We ran PBE0-D3(BJ) on r²SCAN+rVV10 geometries on the reaction Zn-O + H2 → Zn-H + H-O of one molecule with one Zn-O bond in non-crystalline InGaZnO₄ (lowest found in a search over such bonds) (remark: the same calculation in r2SCAN+rVV10 missed its lab check on reaction energies; a learned potential made the glass; the search is unsure in glasses with a metal; reducing the cations instead may be far more favourable; includes a lasting rearrangement of the glass) and found that its energy change on reaction, starting from the free gas and the gas-free glass (negative when favoured) is -0.36 eV.

We ran PBEsol on rescaled r²SCAN geometries on a freestanding nanowire (growth direction [110], diameter 0.76 nm) of PtAl₂ intermetallic [No. 225] (11 atoms per repeat, as Al7Pt4) (remark: run without spin, though it may be magnetic) and found that its g(EF), electronic density of states per atom at the Fermi level is 1.05 states/(eV atom).

We ran rev-vdW-DF2 on a van der Waals heterostructure of monolayer SnSe₂ on polar monolayer Al₂Se₃ (α-In₂Se₃ structure) (1×1 on 1×1 cells, the polar layer strained to fit, the polar layer's dipole towards SnSe2, which lies on its fourfold side) (remark: not checked against measurements; rough, as the gap is nearly or fully closed; sensitive to the choice of valence shells) and found that its interlayer binding energy Eb is 17.22 meV Å⁻² and its spacing of the atomic planes bounding the van der Waals gap is 3.110 angstrom.

When a lanthanum substitutional on zinc in ordered Mg₀.₅Zn₀.₅O [No. 26] (an ordered alloy, in the growth that favours it most, with chemical potentials relative to the elements of -4.26 eV for La and 0 eV for Zn) is calculated with r²SCAN with HSE06 band edges + a hydrogenic model with r²SCAN's band mass (remark: the host itself is unstable; the chemical potentials are unsure; not converged with the cell's size; not checked against measurements), the defect formation energy at the valence band maximum (q = 0) is 2.29 eV.

When a Ga dangling bond (backed by three N) with Si in place of the Ga (charge +2; 1.4 Å into the GaN from the interface at the Ga face (0001) of GaN; nearest its centre are Si at 0.0 Å, N at 1.7 Å and N at 1.7 Å) in a stack of Al₂SiO₅ layer on the (0001) surface of GaN is calculated with PBEsol on HSE06 geometries (remark: atoms' shifts narrowly missed their lab check; one small model of the interface), the defect-induced initial-state Ga 2p binding-energy shift for one atom 2.9 Å from the defect center (highest value among 3 site types at that distance) is 1.27 eV, the defect-induced Ga 2p core-level binding energy shift (initial-state approximation, mean of 4 atoms at 3.2 Å from the defect centre) is 0.97 eV, the initial-state Ga 2p BE shift due to the defect for the atom with the lower of 2 distinct values 3.3 Å from its center is 0.90 eV, the defect-induced initial-state Ga 2p binding-energy shift for one atom 3.3 Å from the defect center (higher-valued of 2 site types at that distance) is 0.96 eV, the initial-state O 1s XPS shift produced by the defect at a single atomic site 3.6 Å from its center is 0.93 eV and the defect-induced N 1s core-level binding energy shift (initial-state approximation, mean of 2 atoms at 3.7 Å from the defect centre) is 0.74 eV.

When a palladium interstitial defect in ordered Sc₀.₁₂₅Al₀.₈₇₅N [No. 8] (an ordered alloy) is calculated with r²SCAN with HSE06 band edges (remark: a lower state may be missing; the carriers may be the host's own; a charge may not be stable; a further charge may be stable), the most positive stable charge state is 4 e.

When the ligand transfer F* + BCl3 → Cl* + BFCl2, which hands Cl to a top La atom (originally bonded to 9 F; already with 2 Cl in place of as many F) on LaF₃(0001) surface (1.33 nm² cell) is calculated with HSE06-D3(BJ)//r²SCAN+rVV10 (remark: r2SCAN+rVV10 missed its lab check on barriers; a more strongly bound state lies off this path; other bonds change too; the saddle may be that of another motion), the Ea,overall (largest rise from any state to a later one, incl. desorption) is 0.54 eV.

We ran RPBE on Cr impurity at the Σ5 (210)[001] symmetric tilt grain boundary in face-centered cubic Rh (one solute atom per 0.81 nm²) (remark: the same calculation in r2SCAN missed its lab check) and found that its energy change on moving the solute from a substitutional site in bulk Rh to the most stable segregation site is -0.16 eV.

We ran r²SCAN+rVV10 on the band of the twist of NH2 bonded to Hf and Si (mixed with the wag of NH2 bonded to Hf and Si; 2 modes per cell) at the reacting site before the step N-HfCl3* + N2H4 → N-HfCl2(NHNH2)* + HCl (earlier: HfCl4 binds at N-H and loses Cl as HCl) on β-Si₃N₄(0001) covered with NH₂ (6.0 nm⁻²) and NH (6.0 nm⁻²) (1.5 nm² cell) (remark: such values missed their lab check in r2SCAN+rVV10) and found that its ν̃_harm of the band's lowest-wavenumber component is 964 cm^-1 and its harmonic vibrational frequency of the band's highest mode is 978 cm^-1.

We ran rev-vdW-DF2 on the band of the C-H stretch of CH3 bonded to N (the 3rd highest in wavenumber of 3 such; one mode per cell) at the reacting site before the step NMe2* + H* → HNMe2 (earlier: HNMe2 dissociates at a bond to H) on bare Ir(111) (1.0 nm² cell) and found that its d_avg of the bonds involved in the stretching mode is 1.114 angstrom.

We ran rev-vdW-DF2//r²SCAN+rVV10 on the etch step (*Ge)2GeF2 + Cl2(g) → (*Ge)GeClF2 + *GeCl (Cl2 breaking the Ge-Ge back bond; once the site has reacted with 1 F2) on Ge(111) with one F on each top Ge atom (1.25 nm² cell) (remark: not checked against measurements; an adsorbed atom starts beneath the surface) and found that its ΔE_ads before reaction (negative if bound) is -0.20 eV and its reaction energy from the separated reactants to the product, at the best site found is -1.62 eV.

We ran r²SCAN on r²SCAN+rVV10 geometries on a surface O atom (bonded to H and Hf, and to Al of the adsorbate; 0.3 Å above the adsorbate-free surface's top heavy atom) beside intact adsorbed AlMeCl2 on hydroxylated monoclinic HfO₂(-111) surface (2.3 terminal OH/nm², 2.3 bridging OH/nm²) (coverage 0.76 per nm²) (remark: a bond of the surface opens) and found that its ground-state QTAIM charge of O is -1.40 e and its Bader charge of O with the core hole (hole charge included) is -0.88 e.

We ran HSE06 ΔSCF on r²SCAN geometries on an O atom (neighbours Zn at 2.03 Å (which has 5 O), In at 2.15 Å (5 O), In at 2.16 Å (6 O), In at 2.21 Å (5 O)) in a-InGaZnO (In:Ga:Zn = 5:1:6) (defect-free, quenched sample 5) (remark: not checked against measurements; a learned potential made the glass) and found that its O 1s XPS binding energy shift vs. the mean over O atoms in the defect-free film is 0.13 eV.

When P on Si's site with added H near the interface of HfO2/SiO2 on Si(001) (3.1 Å into the Si from interface 1, the upper (001) face of Si against SiO2) is calculated with HSE06 (remark: one site in one model; shallow levels aren't counted; the passivant doesn't stay bonded at the defect), the q(EF = E_VBM), Si is 2 e and the thermodynamically stable charge state for EF at the Si CBM is 0.00 e.

We ran r²SCAN ΔSCF on HSE06 geometries on a Ga atom (bonded to 4 O at 1.81 to 1.89 Å; 2.2 Å from the defect's centre; 4.4 Å into the amorphous InGaZnO4 from the interface) at a Ga vacancy with added 2 H (charge -1; 2.4 Å into the amorphous InGaZnO4 from the interface) in a stack of amorphous SiO₂/amorphous InGaZnO₄ heterostructure (remark: atoms' shifts narrowly missed their lab check; one small model of the interface; includes a wider rearrangement of the stack; atoms move off their sites) and found that its change in the same atom's Ga 2p binding energy on introducing the defect is -0.05 eV.

When the gas-phase silylation Cu(dmap)2 + SiH2Cl2 → Cu(SiHCl2)(dmap) + Hdmap (Hdmap: 1-dimethylamino-2-propanol, dmap: 1-dimethylamino-2-propoxide) is calculated with ωB97X-D3(BJ), the length of the newly formed Cu–Si bond in the first product is 2.30 angstrom, the Cu-Si Mayer BO (bond formed, product 1) is 0.92, the Hirshfeld atomic charge of copper in product 1 is 0.48 e, the H-O bond length in the second product (bond formed by the reaction) is 0.97 angstrom and the Mayer bond index for the H-O bond formed in the second product is 0.96.

We ran HSE06 on a zinc interstitial defect in ordered Ga₀.₈₇₅Al₀.₁₂₅As [No. 216] (an ordered alloy, with the pure elements as reservoirs) (remark: a lower state may be missing; not checked against measurements) and found that its formation energy for EF in the middle of the band gap is 2.23 eV, its most stable charge state with the Fermi level at midgap is 2 e, its defect formation energy at the valence band maximum (q = +2) is 0.74 eV, its defect formation energy at the valence band maximum (q = +1) is 1.81 eV and its defect formation energy at the valence band maximum (q = 0) is 2.90 eV.

We ran r2SCAN on an O atom (bonded to 2 In and 1 Ga; 3.34 Å from the defect) at interstitial H (charge -1; as a hydroxyl; nearest metals Ga at 2.5 Å, Ga at 2.6 Å, In at 2.6 Å, Ga at 2.8 Å and In at 2.8 Å) in amorphous In-Ga-O with In:Ga = 1:2 (remark: not checked against measurements; a learned potential made the glass; metals trap two of the electrons, and in HSE06 such forms are almost never as stable as charge +1; includes a lasting rearrangement of the glass; without the cell's charged background, about 0.2 eV higher per unit of positive charge; with the core hole its sign may differ) and found that its initial-state O 1s core-level binding energy shift relative to the O average in the defect-free film is 0.08 eV and its ΔEB(O 1s, initial state) with respect to the same site in the defect-free cell is -0.16 eV.

When a vacancy of O next to interstitial H in Si2N2O [Cmc21] (charge +1, atom: O with 2 Si at 1.62 Å, 3.2 Å from the defect) is calculated with r²SCAN ΔSCF (remark: such values missed their lab check; the H fills the vacancy), the O 1s BE shift vs. pristine crystal is 0.66 eV, the O 1s initial-state CLS vs. defect-free bulk is 0.66 eV and the final-state contribution to the O 1s core-level shift relative to the perfect crystal is 0.00 eV.

When AlH₂Cl* dissociation to AlHCl* + H* on the RuAl(110) surface exposing both Al and Ru is calculated with harmonic transition-state theory on rev-vdW-DF2 (remark: this method missed its lab check on barriers), the log10 of the forward rate coefficient in s⁻¹ at 200 °C is 12.5, the log10 of the forward rate coefficient in s⁻¹ at 300 °C is 12.7, the log10 of the forward rate coefficient in s⁻¹ at 400 °C is 12.7 and the reactive sticking coefficient at 300 °C (log10) is 0.0.

We ran r²SCAN+rVV10 on the reaction P-O + CH3OH → P-OCH3 + H-O of one molecule with one P-O bond in Si₃₂P₄O₇₄ model of phosphosilicate glass with one phosphorus atom per eight silicon atoms (at one 1.58 Å bond picked for a low transition state, with the attacked P bonded to 4 O, and the leaving O to 1 P and 1 Si at an angle of 137° to the bond, in the product) (remark: the glass is a bond-switching model) and found that its partial charge of the attacked phosphorus from Bader analysis is 3.76 e, its QTAIM charge of the leaving O atom is -1.48 e, its atoms-in-molecules (AIM) net charge of the molecule's oxygen is -1.34 e and its net Bader charge on the transferring H is 0.67 e.

We ran PBEsol on a single W adatom on two layers of pseudomorphic Ag on Mo(110) (remark: not checked against measurements; the adatom is metastable, as it's lower once it enters or rearranges the surface; it may sink or react before it hops; probably depends on the cell's size; the added element's arrangement is assumed) and found that its hopping diffusion barrier E_hop along the lowest-barrier direction is 0.408 eV and its hopping diffusion barrier along the second easiest direction is 0.428 eV.

When rhodium diffusion by exchange with a vacancy in NbN (niobium nitride) [No. 187] (on N's site, paired with a vacancy of N) is calculated with r2SCAN, the QTAIM charge of Rh in the ground-state configuration is -1.39 e, the magnetic moment of Rh in the lowest-energy state is 0 Bohr magnetons, the ΔV_rel (ground state) is 15.2 Å³, the closest Rh-N contact in the lowest-energy structure is 2.25 angstrom and the closest Rh-Nb contact in the lowest-energy structure is 2.27 angstrom.

We ran RPBE//r²SCAN+rVV10 on the reaction Y* + 3 F* + 3 SiH4(g) → Y vacancy + YH3(g) + 3 SiH3F(g) at a top Y atom (originally bonded to 3 O and 3 F) on fluorinated (111)-oriented slab of bixbyite Y₂O₃ with 3.1 × 10¹⁴ fluorine atoms per cm² (1.94 nm² cell) (remark: r2SCAN+rVV10 missed its lab check on which materials etch) and found that its overall reaction energy, normalized per atom removed is 10.29 eV.